Simulation summary

Formula  Symmetry  Case  Method  Remark  Result
Sc3AlN4  Pm-3m  at 2 GPa  MACE-MPA-0 (machine-learned potential)  -  cell volume per atom 10.8 Å3/atom
ThCs2Br3Cl2I  Fmm2  -  HSE06  doubtful: it includes the strain energy of another functional's geometry  ΔH_mix relative to Cs2ThBr5I (I4mm) and Cs2ThCl5I (I4mm) -0.839 meV per atom
YLiSe2  P4/mmm  same cell size and shape as LiYS2  HSE06  -  calculated electronic band gap 0.69 eV
ScTiP  P4/nmm  -  WC  -  calculated electronic band gap 0.00 eV